compound & space group & system & method & remark & result \\
\hline
reaction Si3H8* → SiH3SiH2* + SiH3* on Ru/Si-terminated CsCl-type RuSi(110) precovered with 2.1 tmm per nm² & - & 0.97 nm² cell, tmm: trimethylenemethane & optB88-vdW//rev-vdW-DF2 & the same calculation in rev-vdW-DF2 missed its lab check on clean surfaces' barriers; an adsorbate has partly split; it may split as it lands; the barrier may be far too high, as the path may not begin at the reactant's lowest pose; the layer rearranges into a higher form than its reference, and a lower one may exist & activation barrier from the adsorbed reactant 1.81 eV \\
(101) face of α-cristobalite (SiO₂) bearing 4.9 single silanols (≡Si–OH) per square nanometre & - & reaction La-O-H* + LaCp3 → La-O-La(C5H5)2* + CpH (next cycle's ligand exchange; following O-H* + LaCp3 → O-La(C5H5)2* + CpH and then O-La(C5H5)2* + H2O → O-La(C5H5)(OH)* + CpH and then O-La(C5H5)(OH)* + H2O → O-La(OH)2* + CpH; the grafted La is bonded to two O and two OH of the surface), 1.63 nm² surface cell & RPBE//r2SCAN+rVV10 & not checked against measurements; the reference surface relaxed to a lower form; the starting fragment isn't quite the equation's & adsorption energy before reaction (negative if bound) -0.22 eV; reaction energy (from the separated reactants to the separated products) -0.14 eV; reaction energy (from the separated reactants to the adsorbed products, before desorption) 0.20 eV; desorption energy of the gaseous product -0.34 eV \\
polar orthorhombic ZrO₂ (S.G. 29, Pca21), 3.12% O site vacancies, uncompensated & - & (001) thin film, ε_biaxial = -2%, Zr₃₂O₆₂ supercell, coherent switching via Pbcm with oxygen passing through the cation layers & r2SCAN & the same calculation in r2SCAN+rVV10 missed its lab check; real films switch at far lower fields & intrinsic coercive field from the path's steepest slope (forward) 16.0 MV/cm; intrinsic coercive field from the path's steepest slope (backward) 15.8 MV/cm \\
MeOH adsorbed on bare tetragonal SrTiO3(001), TiO2-ended & - & associative (non-dissociative) adsorption at 0.83 nm⁻² & r2SCAN+rVV10 & the real surface's reconstruction is left out & shortest bond from adsorbate O to surface Ti 2.16 Å; largest change in C-O bond length on adsorption 0.022 Å; largest change in O-H bond length on adsorption 0.009 Å; largest change in C-H bond length on adsorption -0.005 Å \\
attack of OH⁻ on SiF₃-OSn(OH)₃ (a cluster representing tin silicate) that breaks the Si–O bond in water & - & 3 extra explicit H2O, [etchant] = 1 M, associative pathway & ωB97M-V/SMD//B3LYP-D4 & this method missed its lab check; includes the metal's uptake of water; the metal may hold too few waters; forms with a further bridge, which can be much lower, were left out & electronic energy of the third intermediate relative to the separated reactants (adduct) -204.3 kJ/mol; electronic energy of the fourth transition state relative to the separated reactants (H transfer) -197.8 kJ/mol; electronic energy of the fourth intermediate relative to the separated reactants (adduct) -199.9 kJ/mol; electronic energy of the fifth transition state relative to the separated reactants (Si-O breaks) -177.0 kJ/mol; electronic energy of the product complex relative to the separated reactants -202.7 kJ/mol \\
gas-phase formation of BBr₂CH₂CH₃ and Al(C₂H₅)₂Br from BBr₃ and Al(C₂H₅)₃ via ligand exchange & - & - & ωB97X-D3(BJ) & - & activation entropy at 298 K and 1 bar (from separated reactants, singlet path) -191.3 J/(mol K); zero-point contribution to the activation enthalpy (from separated reactants, singlet path) 6.3 kJ/mol \\
gaseous ScCp2 & - & name: bis(cyclopentadienyl)scandium & G0W0@ωB97X-D3(BJ)//ωB97X-D3(BJ) & not checked against measurements & binding energy of occupied level 7 (counted from the highest, with levels of like energy grouped) 13.5 eV; binding energy of occupied level 8 (counted from the highest, with levels of like energy grouped) 17.2 eV; binding energy of occupied level 9 (counted from the highest, with levels of like energy grouped) 17.7 eV; binding energy of occupied level 10 (counted from the highest, with levels of like energy grouped) 22.2 eV; binding energy of occupied level 11 (counted from the highest, with levels of like energy grouped) 26.5 eV; binding energy of occupied level 12 (counted from the highest, with levels of like energy grouped) 35.5 eV \\
pristine copper (111) substrate & - & As atom (bonded to 3 C, and to Cu of the surface) of intact adsorbed AsMe3, coverage 1.14 × 10¹⁴ cm⁻² & r2SCAN on r2SCAN+rVV10 geometries & - & Bader charge of As (ground state) 0.90 e; Bader charge of As (with the core hole, counting its charge) 0.58 e; adsorbate's gain of Bader electrons with the core hole (which overstates the charge transfer) 0.62 \\
isolated Ag_ad on H:Ge(100)-(2×1) (one Ge–H bond per dimer atom) & - & - & PBEsol & the same calculation in r2SCAN+rVV10 missed its lab check on barriers; the search for paths was incomplete; a lower route may have been missed; a saddle lies slightly off the traced path; it lies within the top layers, so is no ordinary adatom; it has partly or wholly broken a bond of the surface; relaxed in another spin state, of nearly the same energy & hopping diffusion barrier in the second easiest direction 0.565 eV \\
dissociation of adsorbed Al(C₂H₅)₃ into adsorbed Al(C₂H₅)₂ and C₂H₅ on the Al/Sc-terminated Al₃Sc(111) surface bearing 2.5 acetylacetonate (acac) per nm² & - & 2.03 nm² cell, acac: acetylacetonate & harmonic transition-state theory on rev-vdW-DF2 & this method missed its lab check on clean surfaces' barriers; the layer rearranges into a higher form than its reference, and a lower one may exist; any barrier to entering the layer is left out; may be too fast, as any rise to the separated fragments isn't counted & log10 of the reaction probability per collision from the gas (300 °C, if the layer doesn't block it) -1.6 \\
aqueous cleavage of the Si-Ge bond of SiH2-Ge on an edge of a ten-atom cage cut from silicon and capped with H, as on a (100) face, with Si elsewhere (a cluster model of SiGe) by water & - & neat H₂O, direct path not via an adduct, 3 added explicit H₂O & ωB97M-V/SMD//B3LYP-D4 & this method missed its lab check & electronic energy of the reactant complex relative to the separated reactants -23.8 kJ/mol; electronic energy of the first transition state relative to the separated reactants (Si-O forms, Si-Ge breaks and 2 H transfers) 57.8 kJ/mol; electronic energy of the intermediate relative to the separated reactants (with the bond broken and a new group on the center) 40.0 kJ/mol; electronic energy of the second transition state relative to the separated reactants (2 H transfers) 69.1 kJ/mol; electronic energy of the product complex relative to the separated reactants -53.3 kJ/mol \\
AsGa & - & Ga monovacancy complexed with a N atom occupying an As lattice site, ground-state configuration in each charge state & HSE06 & it may have changed its form & change in formation energy at -2% biaxial strain in the (001) plane in the most favourable orientation (charge -2, Fermi level at the valence band top) -623 meV \\
h-BN & - & B monovacancy complexed with a Be atom occupying a B lattice site, at the measured lattice, charge -1, spin 1/2, about C1 symmetry, nucleus: Be with 3 N at 1.58 to 1.75 Å, part of the defect, 2.77 Å from the atom with the most spin & HSE06 & - & isotropic ⁹Be hyperfine coupling a 0.09 MHz; axial ⁹Be hyperfine coupling b (A∥ = a + 2b) -0.46 MHz; quadrupole coupling eQVzz/h of ⁹Be 1.98 MHz; field-gradient asymmetry η 0.21; net spin on the atom (in its Voronoi cell) 0.000 electrons; net p spin on the atom (in its PAW sphere) 0.001 electrons \\
Rh in place of one Ti atom 4.2 Å below the TiN(100) surface & - & - & r2SCAN+rVV10 on rescaled rev-vdW-DF2 geometries & the same calculation in rev-vdW-DF2 missed its lab check on pure metals & substitution energy (Rh taken from solid Rh, Ti returned to solid Ti) 5.82 eV \\
conversion of (acac)Al(N(CH₃)₂)2* to (acac)Al(N(CH₃)₂)* plus N(CH₃)₂* on RuAl(110) terminated by both Al and Ru atoms & - & acac: acetylacetonate & optB88-vdW//rev-vdW-DF2 & this method puts whole depositions too far uphill & reaction energy (each species adsorbed separately) 0.07 eV \\
P-4m2 InAlP₂ with 6.8×10²⁰ C atoms/cm³ occupying 6.25% of the Al positions & - & ordered alloy host, neutral periodic dopants, undoped r2SCAN lattice kept, Wyckoff site symmetry m, no SOC & LAK on r2SCAN geometries & not checked against measurements; another form is close in energy, and other methods may prefer it & magnetic moment per dopant 1 μB; magnetic moment on C 0.36 μB; magnetic moment on C's neighbors 0.01 μB \\
HCOO adsorbed on Rh(211) precovered with 1.7 (EtCp) per nm² & - & 1.78 nm² cell & RPBE//rev-vdW-DF2 & the same calculation in rev-vdW-DF2 missed its lab check on clean surfaces & formation energy (against H2O(g), CH4(g) and H2(g)) 1.31 eV \\
CH₂CHCH₂ adsorbed on silicon-terminated RhSi(011) with the MnP structure (lattice axes b < a < c) and a precoverage of 15.2 Si per nm² & - & 1.58 nm² surface supercell & rev-vdW-DF2 & - & net Bader charge on the adsorbate -1.76 e; work function change on adsorption -0.25 eV; highest harmonic wavenumber of the adsorbate 2971 cm-1 \\
N₂H₄(ads) → NH₂NH(ads) + H(ads) on chd-precovered (1.3 nm⁻²) Ru(0001) & - & 1.59 nm² cell, chd: 1,3-cyclohexadiene & harmonic transition-state theory on r2SCAN+rVV10//rev-vdW-DF2 & the same calculation in rev-vdW-DF2 missed its lab check on clean surfaces' barriers; the search may have missed a lower arrangement of the layer; any barrier to entering the layer is left out & log10 of the reaction probability per collision from the gas (300 °C, if the layer doesn't block it) 0.0 \\
second intermediate in the aqueous oxidation of the Si-H bond of SiH(NH2)2-H (a cluster model of hydrogen-rich nitride or polysilazane) by HO2⁻ & - & 3 further explicit waters, etchant at 1 mol/L, multistep oxidation; at this point: adduct & ωB97M-V/SMD//B3LYP-D4 & - & Si-H Wiberg bond order (bond to the leaving group) 0.84; intrinsic atomic orbital charge on the central Si 1.28 e; intrinsic atomic orbital charge on the leaving H -0.24 e; Si-O Wiberg bond order (new bond) 0.64 \\
Ni ad-cluster of 6 atoms on Pt(111) & - & most stable structure that is 3D or stands on the surface & r2SCAN+rVV10 & - & shortest Ni-Ni distance within the cluster 2.23 Å; shortest distance to a surface Pt atom 2.44 Å; net Bader charge on the cluster 1.60 e; net Hirshfeld spin moment on the cluster 6.8 μB; adhesion energy against the free cluster frozen in this shape (positive if bound) 13.19 eV \\
N3≡Ga• + SH near the polar-face SiO₂/Al₀.₂₅Ga₀.₇₅N interface & - & 0.6 Å into Al₀.₂₅Ga₀.₇₅N from its metal-face (0001) plane, which forms interface 1 with SiO₂ & TASK & one site in one model; shallow levels aren't counted; a lower structure may be missing; the passivant also bonds to other atoms; the passivant doesn't stay bonded at the defect; the defect moves or rebonds away from this site; a nearby site is lower; a lower state of another sort isn't counted; its depth differs with its charge & stable charge with the Fermi level at the VBM of Al0.25Ga0.75N 2 e; stable charge with the Fermi level at the CBM of Al0.25Ga0.75N 0.00 e \\
β-Si₃N₄(0001) with OH and NH coverages of 6.0 and 6.0 nm⁻² & - & band of the rock of CH3 bonded to N (the 3rd highest in wavenumber of 3 such; 6 modes per cell) at the reacting site after the step O-H* + Hf(NMe2)4 → O-Hf(NMe2)3* + HNMe2, 1.5 nm² supercell & rev-vdW-DF2 & not checked against measurements; the product may have lower forms & infrared intensity (per cell, field normal to the surface) 7.1 km/mol \\
MoC & P-6m2 & F trapped at a vacancy of Mo, F next to 5 Mo and 4 C, host C displaced off the lattice sites, including the vacancy's formation, F taken from HF with release of H2, removed Mo referred to the pure element & r2SCAN & not checked against measurements & solution energy (without zero-point energy) 6.84 eV; solution energy (with zero-point energy) 6.79 eV \\